{"formula": "BaGeSi3O9", "sg": "P-6c2", "case": "N on the O site (NO)", "xc": "r2SCAN", "room-temperature width of the acceptor's emission band [eV]": 0.84}
{"formula": "HgZnBeTe3", "sg": "C2221", "xc": "r2SCAN+rVV10", "density [g/cm³]": 6.53, "cohesive energy [eV/atom]": 2.68}
{"formula": "Sc7PbB12Bi", "sg": "Pmm2", "xc": "r2SCAN+rVV10", "elongation of the equilibrium shape": 1, "flatness of the equilibrium shape": 5.6, "share of the equilibrium shape on its main form of face [%]": 75, "mean surface energy of the equilibrium shape [J/m²]": 0.89, "formation energy of a 5 nm particle [eV per atom]": -0.662, "sphericity of the equilibrium shape": 0.58}
{"formula": "LiAl3", "sg": "P63/mmc", "xc": "PBEsol", "volume [Å³ per atom]": 16.1}
{"formula": "TiTaGeSi3", "sg": "C2", "case": "(13-1) surface", "xc": "r2SCAN", "remark": "on the TaGeSi side of (13−1), next to Si and Ta, at a higher saddle than the lowest, with the bond at 1.24 Å", "transition-state energy for splitting N2 in r2SCAN [eV]": 0.60}
{"formula": "Fe3Te4", "sg": "C2/c", "case": "(110) facet, slab: large", "xc": "learned potential, on a structure that it relaxed and DFT didn't", "adsorption energy of H by a learned potential, on a structure that it relaxed and DFT didn't [eV]": 0.34}
{"formula": "ordered Mg0.25Cd0.25Zn0.5Se", "sg": "I-42m", "xc": "r2SCAN+rVV10", "shear modulus [GPa]": 21, "Young's modulus [GPa]": 56}
{"formula": "La2TbAu2As4", "sg": "Cm", "xc": "r2SCAN", "density [g/cm³]": 8.36, "energy above competing phases [meV/atom]": 54, "states at Fermi level [per eV per atom]": 0.27}
{"formula": "KAl3Si2F18", "sg": "P-3m1", "xc": "r2SCAN", "computed band gap [eV]": 8.14}
{"formula": "SrRhPtSi", "sg": "Cmcm", "xc": "r2SCAN", "computed band gap [eV]": 0.00}
{"formula": "La2O2(O2)", "sg": "C2/m", "case": "(201) surface", "xc": "r2SCAN", "surface energy [J/m²]": 0.83}
{"formula": "BaGa4O7", "sg": "C2/c", "xc": "r2SCAN", "volume [Å³ per atom]": 15.0}